First-principles data

When individual Rh atom on a free-standing 1H-TaS2 monolayer in which O occupies one S site of the upper S plane (in its most strongly bound position) is calculated with rev-vdW-DF2, the Hirshfeld-partitioned spin magnetization on Rh is 0.00 μ_B and the net magnetic moment (spin) is 0 μ_B.

We ran r2SCAN+rVV10 on Rh single atom + V_Se(top) in free-standing 1T-HfSe2 monolayer (adsorption site on approach from below) (remark: the spin state depends on the k-mesh) and found that its Hirshfeld-partitioned spin magnetization on Rh is 0.00 μ_B and its net magnetic moment (spin) is 1 μ_B.